Calculated properties

Q: What does TASK on r2SCAN+rVV10 geometries give for a shorted capacitor of polar (Pca21) Hf0.5Zr0.5O2 (001) between RuAl(110) electrodes (8 cation planes thick, ordered alloy, CsCl-type RuAl strained to fit the film, abrupt single-domain model, polarization counted from cubic fluorite, with 1/2 O added and 1/2 H added for each outermost cation at its top interface, polarized toward the top interface) (remark: the same calculation in HSE06 missed its lab check)?
A: The electron Schottky barrier height with polarization pointing away from the interface is 1.96 eV, the electron Schottky barrier height with polarization pointing toward the interface is 2.16 eV, the hole SBH at the interface on the tail side of the polarization vector is 3.37 eV and the hole barrier height for polarization directed toward the interface is 3.18 eV.

Q: What does ωB97M-V/C-PCM//B3LYP-D4 give for the reaction of Si(OH)F2-OH with the H2F3⁻ ion in water that breaks the Si-O bond (3 additional explicit waters, etchant concentration 1 mol/L, associative mechanism, alternative to the lowest-energy path located) (remark: this method missed its lab check)?
A: The largest free energy barrier at 25 °C measured from the reactants or any preceding minimum is 35.5 kJ/mol.

Q: What does HISS + one-dimensional multiphonon theory with HSE06 coupling give for a nearest-neighbor S_{O}–Vac_{Ga} pair in β-Ga2O3 (Ga site with 4 O neighbours at a mean 1.84 Å and O site with 3 Ga neighbours at a mean 1.87 Å, magnetic moment 0 μ_B at q = +3 and 1 μ_B at q = +2) (remark: it has rearranged away from the named sites; the same atoms are lower as another defect; one charge is never the lowest (negative U); from an extrapolated curve; near or past the s-wave limit, so it only shows fast capture; such values missed their lab check badly, and real capture can be far faster)?
A: The σ_n(T = 300 K) for direct multiphonon capture of an electron at a defect of charge +3 is 8.3e-13 cm².

Q: What does r2SCAN ΔSCF on r2SCAN+rVV10 geometries give for a C atom (bonded to 3 H and C; one of 2 alike) of intact adsorbed GaMe2(OiPr) on α-cristobalite SiO2(101) with 4.9 single silanols per nm² (coverage 0.61 per nm²) (remark: its lab check passed, but had no case like this)?
A: The C 1s BE (vs. E_vac of the adsorbate-free surface, one-point calibration to experiment) is 290.08 eV.

Q: What does r2SCAN+rVV10 give for a shorted parallel-plate capacitor made of (0001)-oriented WZ AlN and (111)-oriented, titanium-terminated TiN electrodes (8 cation planes thick, rock-salt TiN strained to fit the film, abrupt single-domain model, with 2/3 N added for each outermost cation at its top interface, at the bottom electrode) (remark: this method missed its lab check; an electrode reconstructed; includes any change in the interface's bonding)?
A: The n-type Schottky barrier for P away from the electrode relative to P toward it is -0.42 eV and the effective screening length λ_eff is -0.014 Å.

Q: What does G0W0@ωB97X-D3(BJ)//ωB97X-D3(BJ) give for gaseous Zn(MeCp) (name: (methylcyclopentadienyl)zinc) (remark: not checked against measurements)?
A: The binding energy of occupied level 13, counted from the highest, with levels of like energy grouped is 17.0 eV, the binding energy of occupied level 14, counted from the highest, with levels of like energy grouped is 17.7 eV, the binding energy of occupied level 15, counted from the highest, with levels of like energy grouped is 18.0 eV, the binding energy of occupied level 16, counted from the highest, with levels of like energy grouped is 21.3 eV, the binding energy of occupied level 17, counted from the highest, with levels of like energy grouped is 22.3 eV and the binding energy of occupied level 18, counted from the highest, with levels of like energy grouped is 23.8 eV.

Q: What does harmonic transition-state theory on RPBE//rev-vdW-DF2 give for the reaction Rh(hfac)(CO)2* → Rh(hfac)(CO)* + CO* on Rh(211) precovered with 1.1 hfac per nm² (1.78 nm² cell, hfac: hexafluoroacetylacetonate) (remark: may be too fast, as any rise to the separated fragments isn't counted; the reactant is unbound in this method, so this means little)?
A: The base-10 logarithm of the forward reaction rate constant in s⁻¹ at 200 °C is 11.9, the base-10 logarithm of the forward reaction rate constant in s⁻¹ at 300 °C is 12.1 and the base-10 logarithm of the forward reaction rate constant in s⁻¹ at 400 °C is 12.3.

Task: estimate the PBEsol ΔSCF on r2SCAN+rVV10 geometries result for a surface Hf atom (bonded to 6 O, and to O of the adsorbate; 1.1 Å below the adsorbate-free surface's top heavy atom) beside intact adsorbed hexafluoroacetylacetone (enol) on bare m-HfO2(001) surface (adsorption density 0.95 nm⁻²) (remark: its lab check passed, but had no case like this; the surface is metastable, as it has a lower form; at best metastable, as a reacted form is lower; a bond of the surface opens; less sure for a transition metal in a compound).
Answer: Hf 4f7/2 relative binding energy (substrate line set to zero) 0.14 eV